DFT results

TlAu2PO4 in I-42m; r2SCAN; hole mass (harmonic mean over directions): 1.104 m_e; median energy of the optical transitions: 5.926 eV
Cs2KIrO6 in Fm-3m; PBEsol (remark: doubtful); hole mass (harmonic mean over directions): 4.996 m_e
Rb2TaNbO6 in Imm2; TASK (remark: doubtful); hole mass (harmonic mean over directions): 1.700 m_e
CdLiAgSiS4 in No. 82; GAM; hole mass (harmonic mean over directions): 1.268 m_e
wurtzite ZnTe in No. 186, under biaxial strain of -3% in the (11-20) plane; AM05; hole mass (harmonic mean over directions): 0.253 m_e; vs experiment: unstrained ZnTe (zincblende, F-43m): hole mass = 0.65 m_e (300 K)
Cs2PdSe2 in Immm; HLE17; hole mass (harmonic mean over directions): 1.835 m_e
orthorhombic I; GLLB-SC; hole mass (harmonic mean over directions): 0.296 m_e
Al4BP5 in No. 119; LAK; hole mass (harmonic mean over directions): 0.401 m_e
Be2Hg2MgTe5 in No. 119; r2SCAN; hole mass (harmonic mean over directions): 0.252 m_e
C3H6N8 in No. 2, external pressure of 4 GPa; r²SCAN+D3(BJ)-ATM; hole mass (harmonic mean over directions): 2.893 m_e
GaB2NP2 in No. 156; PBEsol; hole mass (harmonic mean over directions): 0.373 m_e; shear modulus (Hill average): 131.8 GPa; Young's modulus (Hill average): 313.1 GPa; elastic constant C11: 367.8 GPa; elastic constant C12: 70.69 GPa
ordered In0.25Al0.75As0.5P0.5 in No. 156; OFR2; hole mass (harmonic mean over directions): 0.332 m_e
Ga2ScBN4 in No. 160; r2SCAN; hole mass (harmonic mean over directions): 0.618 m_e
ordered ZnSiP1.5Sb0.5 in No. 5, in the Zn2Si2P3As lattice; PBEsol+D3; hole mass (harmonic mean over directions): 0.226 m_e
Ti2Al2O7 in No. 15, external pressure of 6 GPa; TM (remark: doubtful); hole mass (harmonic mean over directions): 2.732 m_e
alpha-AlH3, external pressure of 5 GPa; LDA; hole mass (harmonic mean over directions): 0.816 m_e
Mg5CaSe6 in No. 12; WC; hole mass (harmonic mean over directions): 0.354 m_e
ordered Ga0.125Al0.875P0.25As0.75 in No. 6, under biaxial strain of -1% in the (100) plane; LDA; hole mass (harmonic mean over directions): 0.255 m_e
C6H6O4 in P21, at 4 GPa; r²SCAN+D3(BJ)-ATM; hole mass (harmonic mean over directions): 2.447 m_e
C22H10Cl4N2 in No. 2, external pressure of 2 GPa; PBEsol+D3(BJ) (remark: doubtful); hole mass (harmonic mean over directions): 1.757 m_e
PtSrCl6 in No. 166, in the SrPtBr6 lattice; TASK (remark: doubtful); hole mass (harmonic mean over directions): 4.601 m_e
In2Se3S2 in No. 8; r²SCAN+D3(BJ); hole mass (harmonic mean over directions): 0.400 m_e
CdZnTe2 in Pm; optPBE-vdW; hole mass (harmonic mean over directions): 0.202 m_e
Hf2FePtSb2 in I-42d; AK13 (remark: doubtful); hole mass (harmonic mean over directions): 1.233 m_e